Simulation summary

HSE06 hybrid DFT run on ordered SrAgP0.5As0.5 (P-6m2, No. 187), at 4 GPa finished: change in volume = -6.427 %
DFT (PBEsol) run on Ti4PdPt3Ge4 (P-43m, No. 215) finished: volume = 17.2 Å³/atom
r2SCAN meta-GGA run on CaLaPdZn2 (Imm2, No. 44) finished: formation energy = -0.50 eV/atom
r2SCAN meta-GGA run on SrMn2Sb2 (P-3m1, No. 164) (remark: not the ground state; doubtful: it relaxed to a cell whose proportions differ from the given one's by over 8%) finished: volume = 29.1 Å³/atom
MEAM (force field) run on Pd (Fm-3m, No. 225), -1.5% equibiaxial strain in (111) finished: energy relative to the unstrained cell = 6.588 meV/atom, mean in-plane stress, positive in tension = -5.034 GPa
mTASK run on K3ScCl6 (R-3), +1.6% uniaxial strain along [0001] finished: calculated smallest direct gap = 5.912 eV
r2SCAN0 run on Cs2TeO4 (I4/mmm, No. 139) finished: calculated band gap = 3.66 eV
PET-MAD-S 1.6 (machine-learned potential) run on AgAuSn (I4mm) finished: bulk modulus = 79 GPa
r2SCAN meta-GGA run on Ti3HfCN3 (P4/mmm, No. 123) finished: lattice constant a = 4.333 Å, lattice constant c = 4.379 Å, density = 7.596 g/cm³, mean distance to the nearest neighbour = 2.167 Å
vdW-DF2 run on Sc2S (P4/nmm, No. 129), +1.5% equibiaxial strain in (100) finished: lowest optical phonon at the zone centre (negative if imaginary) = 96.44 cm⁻¹
PET-MAD-S 1.6 (machine-learned potential) run on AgIn2PSe2 (I-4m2), -0.5% biaxial strain in the (001) plane finished: energy relative to the unstrained cell = 0.234 meV/atom, mean in-plane stress, positive in tension = -0.280 GPa
LAK run on TaCuGa2 (P4/mmm, No. 123) finished: density of states within about 0.2 eV of the Fermi level = 0.205 states/eV per atom, mean Fermi velocity = 7.954 10⁵ m/s